DFT results

## amorphous SiO2 with 4.1 OH per nm², reaction O-H* + Ru(EtCp)(NC4H4) → O-Ru(EtCp)* + pyrrole (Ru(EtCp)(NC4H4) = (ethylcyclopentadienyl)(pyrrolyl)ruthenium) at a full inhibitor layer of acetic acid (bound by AcOH + OH* → C2H3O2* + H2O; 3.4 per nm²), less one molecule per cell,, 1.45 nm² cell, gas at 10 Pa
transition-state theory on optB88-vdW//r2SCAN+rVV10 results
remark: not checked against measurements; one patch of a glass that a learned potential made; the slab has a lower form; with estimated vibrations
common logarithm of the net per-site reaction rate in s⁻¹ at 150 °C, competition from other reactions ignored: -2.9
common logarithm of the net per-site reaction rate in s⁻¹ at 250 °C, competition from other reactions ignored: -2.2
common logarithm of the net per-site reaction rate in s⁻¹ at 350 °C, competition from other reactions ignored: -2.2

## amorphous WO3 with 4.1 OH per nm² (a model of tungsten's native oxide), reaction HfI4 → HfI3* + I*, 1.46 nm² cell, gas at 10 Pa
transition-state theory on optB88-vdW//r2SCAN+rVV10 results
remark: r2SCAN+rVV10 missed its lab check on sticking probabilities; from a constrained structure, not a true saddle; one patch of a glass that a learned potential made; the product can fall back, so it assumes a further step that takes 1 s; with estimated vibrations
common logarithm of the net per-site reaction rate in s⁻¹ at 150 °C, competition from other reactions ignored: -0.2
common logarithm of the net per-site reaction rate in s⁻¹ at 250 °C, competition from other reactions ignored: -2.1
common logarithm of the net per-site reaction rate in s⁻¹ at 350 °C, competition from other reactions ignored: -4.2
common logarithm of the net per-site reaction rate in s⁻¹ at 450 °C, competition from other reactions ignored: -5.6

## bare platinum(111), reaction MoO2Cl2 → MoO2Cl* + Cl* at a full inhibitor layer of acetylacetone (enol) (bound by Hacac → C5H7O2* + ½ H2; 2.4 per nm²), less one molecule per cell,, 1.67 nm² cell, gas at 10 Pa
transition-state theory on rev-vdW-DF2//r2SCAN+rVV10 results
remark: not checked against measurements; the product can fall back, so it assumes a further step that takes 1 s; with estimated vibrations
common logarithm of the net per-site reaction rate in s⁻¹ at 250 °C, competition from other reactions ignored: -0.3
common logarithm of the net per-site reaction rate in s⁻¹ at 400 °C, competition from other reactions ignored: -2.6
common logarithm of the net per-site reaction rate in s⁻¹ at 550 °C, competition from other reactions ignored: -4.5

## amorphous Si3N4 with 4.3 NH2 and 4.3 NH per nm², reaction N-H* + MoCl5 → N-MoCl4* + HCl at a full inhibitor layer of pivalic acid (bound by tBuCOOH + NH2* → C5H9O2* + NH3; 3.4 per nm²), less one molecule per cell,, 1.16 nm² cell, gas at 10 Pa
transition-state theory on rev-vdW-DF2//r2SCAN+rVV10 results
remark: not checked against measurements; from a constrained structure, not a true saddle; its edge-sharing tetrahedra may be unusually reactive; one patch of a glass that a learned potential made; the slab has a lower form; the true top may be higher; with estimated vibrations
common logarithm of the net per-site reaction rate in s⁻¹ at 250 °C, competition from other reactions ignored: 0.9
common logarithm of the net per-site reaction rate in s⁻¹ at 400 °C, competition from other reactions ignored: 1.0
common logarithm of the net per-site reaction rate in s⁻¹ at 550 °C, competition from other reactions ignored: 0.8